Within r2SCAN+rVV10, a short-circuited capacitor of monoclinic P21/c HfO2 (001) between O-terminated IrO2(100) electrodes (8 cation planes thick, clamped to the polar phase's lattice, twofold axis a along the polar phase's long axis, rutile IrO2 strained to fit the film, abrupt single-domain model, at the narrower of its two interfaces) (remark: not checked against measurements; the electrode is strained by up to 5.1%; an electrode reconstructed; the film reconstructed here) is found to have a distance from the film's outermost cations to the electrode's first plane of 1.74 Å, a buckling of the electrode's first plane of 0.81 Å, a Bader charge of the nearer half of the electrode of -1.21 e/nm², a mean Bader charge of the film's outermost O of -1.15 e and a greatest height of the film's O beyond its outermost cations of 1.45 Å.
Within r2SCAN+rVV10, a shorted capacitor of wurtzite Ga0.67Sc0.33N (0001) between Pd(111) electrodes (8 cation planes thick, ordered alloy with zigzag chains of the rarer cation, fcc Pd strained to fit the film, abrupt single-domain model, at the interface that the polarization points away from) (remark: not checked against measurements) is found to have a distance from the film's outermost cations to the electrode's first plane of 2.59 Å, a buckling of the electrode's first plane of 0.32 Å, a Bader charge of the nearer half of the electrode of 1.35 e/nm², a mean Bader charge of the film's outermost N of -1.44 e and a greatest height of the film's N beyond its outermost cations of 0.59 Å.
Within r2SCAN+rVV10, a shorted capacitor of wurtzite Ga0.67Sc0.33N (0001) between B-ended ZrB2(0001) electrodes (8 cation planes thick, ordered alloy with zigzag chains of the rarer cation, AlB2-type ZrB2 strained to fit the film, abrupt single-domain model, at the interface that the polarization points away from) (remark: not checked against measurements) is found to have a distance from the film's outermost cations to the electrode's first plane of 2.31 Å, a buckling of the electrode's first plane of 0.48 Å, a Bader charge of the nearer half of the electrode of 5.36 e/nm², a mean Bader charge of the film's outermost N of -1.82 e and a greatest height of the film's N beyond its outermost cations of 0.55 Å.
a shorted capacitor of polar (Pca21) Hf0.5Zr0.5O2 (001) on Ti-ended TiN(111) and under Pd(111) (8 cation planes thick, ordered alloy, rock-salt TiN and fcc Pd strained to fit the film, abrupt single-domain model, polarization counted from cubic fluorite, polarized toward the top interface, at the interface that the polarization points away from) was studied in r2SCAN+rVV10 (remark: not checked against measurements; the top electrode is strained by up to 5.4%), where its distance from the film's outermost cations to the electrode's first plane equals 2.83 Å, its buckling of the electrode's first plane equals 0.14 Å, its Bader charge of the nearer half of the electrode equals 6.34 e/nm², its mean Bader charge of the film's outermost O equals -1.40 e and its greatest height of the film's O beyond its outermost cations equals 1.73 Å.
Within r2SCAN+rVV10, a short-circuited V(111)/HfO2(111)/V(111) capacitor with the film in the ferroelectric Pca2_1 phase (6 cation planes thick, bcc V strained to fit the film, abrupt single-domain model, polarization counted from cubic fluorite, at the interface that the polarization points toward) (remark: not checked against measurements; an electrode reconstructed) is found to have a distance from the film's outermost cations to the electrode's first plane of 2.30 Å, a buckling of the electrode's first plane of 0.36 Å, a Bader charge of the nearer half of the electrode of 1.42 e/nm², a mean Bader charge of the film's outermost O of -1.36 e and a greatest height of the film's O beyond its outermost cations of 1.03 Å.
Within r2SCAN+rVV10, a shorted capacitor of tetragonal (P4mm) PbZr0.5Ti0.5O3 (001) between Ag(001) electrodes (16 cation planes thick, ending in (Zr,Ti)O2 below and PbO above, ordered alloy, fcc Ag strained to fit the film, single domain, polarized toward the top interface, at the interface that the polarization points away from) (remark: not checked against measurements) is found to have a distance from the film's outermost cations to the electrode's first plane of 2.58 Å, a buckling of the electrode's first plane of 0.00 Å, a Bader charge of the nearer half of the electrode of 2.28 e/nm², a mean Bader charge of the film's outermost O of -1.22 e and a greatest height of the film's O beyond its outermost cations of 0.38 Å.
Within r2SCAN+rVV10, wurtzite Al0.86Sc0.14N(0001) sandwiched between short-circuited Mo-terminated MoN(0001) electrodes (8 cation planes thick, ordered alloy with zigzag chains of the rarer cation, NiAs-type MoN strained to fit the film, abrupt single-domain model, at the interface that the polarization points away from) (remark: not checked against measurements) is found to have a distance from the film's outermost cations to the electrode's first plane of 2.59 Å, a buckling of the electrode's first plane of 0.14 Å, a Bader charge of the nearer half of the electrode of 3.72 e/nm², a mean Bader charge of the film's outermost N of -2.09 e and a greatest height of the film's N beyond its outermost cations of 0.86 Å.
a tetragonal P4mm PbTiO3(001) ferroelectric capacitor with Ir(001) electrodes under short-circuit boundary conditions (16 cation planes thick, ending in TiO2 below and PbO above, fcc Ir strained to fit the film, abrupt single-domain model, polarized toward the top interface, at the interface that the polarization points away from) was studied in r2SCAN+rVV10 (remark: not checked against measurements), where its distance from the film's outermost cations to the electrode's first plane equals 2.34 Å, its buckling of the electrode's first plane equals 0.00 Å, its Bader charge of the nearer half of the electrode equals 2.16 e/nm², its mean Bader charge of the film's outermost O equals -1.10 e and its greatest height of the film's O beyond its outermost cations equals 0.32 Å.
Within r2SCAN+rVV10, the short-circuited Ru(0001)/Pca2_1-Hf0.5Zr0.5O2(111)/Ru(0001) heterostructure (6 cation planes thick, ordered alloy, hcp Ru strained to fit the film, abrupt single-domain model, polarization counted from cubic fluorite, with W in place of the metal of the electrode's first plane at its top interface, polarized away from the top interface, at the interface that the polarization points toward) (remark: not checked against measurements) is found to have a distance from the film's outermost cations to the electrode's first plane of 2.78 Å, a buckling of the electrode's first plane of 0.16 Å, a Bader charge of the nearer half of the electrode of -0.75 e/nm², a mean Bader charge of the film's outermost O of -1.27 e and a greatest height of the film's O beyond its outermost cations of 0.78 Å.
a short-circuited capacitor of tetragonal P4mm KNbO3(001) with VN(001) electrodes (16 cation planes thick, ending in NbO2 below and KO above, rock-salt VN strained to fit the film, started as one domain, polarized away from the top interface, at the interface that the polarization points toward) was studied in r2SCAN+rVV10 (remark: not checked against measurements), where its distance from the film's outermost cations to the electrode's first plane equals 2.08 Å, its buckling of the electrode's first plane equals 0.23 Å, its Bader charge of the nearer half of the electrode equals 1.17 e/nm², its mean Bader charge of the film's outermost O equals -1.25 e and its greatest height of the film's O beyond its outermost cations equals -0.02 Å.
Within r2SCAN+rVV10, the short-circuited W(110)/Pca2_1-Hf0.5Zr0.5O2(001)/W(110) heterostructure (8 cation planes thick, ordered alloy, bcc W strained to fit the film, single domain, polarization counted from cubic fluorite, with Ga in place of all the outermost cations and 1/2 O removed for each outermost cation at its top interface, polarized away from the top interface, at the interface that the polarization points away from) (remark: not checked against measurements; an interface reacted; the film reconstructed here) is found to have a distance from the film's outermost cations to the electrode's first plane of 2.64 Å, a buckling of the electrode's first plane of 0.38 Å, a Bader charge of the nearer half of the electrode of 4.33 e/nm², a mean Bader charge of the film's outermost O of -1.15 e and a greatest height of the film's O beyond its outermost cations of 1.51 Å.
Within r2SCAN+rVV10, a (001)-oriented tetragonal BaTiO3 film (P4mm) sandwiched between shorted oxygen-terminated IrO2(110) electrodes (11 cation planes thick, ending in TiO2, rutile IrO2 strained to fit the film, abrupt single-domain model, polarity named as it started, at the interface that the polarization points away from) (remark: not checked against measurements; the film didn't stay uniform, so its phase and any polarization are only the starting ones) is found to have a distance from the film's outermost cations to the electrode's first plane of 1.77 Å, a buckling of the electrode's first plane of 0.02 Å, a Bader charge of the nearer half of the electrode of -0.16 e/nm², a mean Bader charge of the film's outermost O of -1.12 e and a greatest height of the film's O beyond its outermost cations of 0.97 Å.
Within r2SCAN+rVV10, a shorted capacitor of polar (Pca21) ZrO2 (001) between W(110) electrodes (8 cation planes thick, bcc W strained to fit the film, abrupt single-domain model, polarization counted from cubic fluorite, with 1/2 F added for each outermost cation at its top interface, polarized away from the top interface, at the interface that the polarization points toward) (remark: not checked against measurements) is found to have a distance from the film's outermost cations to the electrode's first plane of 2.55 Å, a buckling of the electrode's first plane of 0.34 Å, a Bader charge of the nearer half of the electrode of 0.02 e/nm², a mean Bader charge of the film's outermost O of -1.27 e and a greatest height of the film's O beyond its outermost cations of 0.92 Å.
a shorted capacitor of wurtzite Al0.67Sc0.33N (0001) on Mo(110) and under Al(111) (8 cation planes thick, ordered alloy with zigzag chains of the rarer cation, bcc Mo and fcc Al strained to fit the film, abrupt single-domain model, polarized toward the top interface, at the interface that the polarization points away from) was studied in r2SCAN+rVV10 (remark: not checked against measurements), where its distance from the film's outermost cations to the electrode's first plane equals 2.55 Å, its buckling of the electrode's first plane equals 0.28 Å, its Bader charge of the nearer half of the electrode equals 3.24 e/nm², its mean Bader charge of the film's outermost N equals -2.02 e and its greatest height of the film's N beyond its outermost cations equals 0.86 Å.
the Mo(110)/w-Al0.67Sc0.33N(0001)/Mo(110) capacitor in short circuit (8 cation planes thick, ordered alloy with zigzag chains of the rarer cation, bcc Mo strained to fit the film, abrupt single-domain model, with Al in place of the metal of the electrode's first plane at its top interface, polarized toward the top interface, at the interface that the polarization points away from) was studied in r2SCAN+rVV10 (remark: not checked against measurements; an electrode reconstructed), where its distance from the film's outermost cations to the electrode's first plane equals 2.55 Å, its buckling of the electrode's first plane equals 0.29 Å, its Bader charge of the nearer half of the electrode equals 3.35 e/nm², its mean Bader charge of the film's outermost N equals -2.01 e and its greatest height of the film's N beyond its outermost cations equals 0.86 Å.